DFT results

[r2SCAN+rVV10] PbSb2Te4 (R-3m): computed minimum direct band gap = 0.498 eV
[HISS+SOC] Sr2Cu2ZrSe5 (C2/m): computed minimum direct band gap = 1.090 eV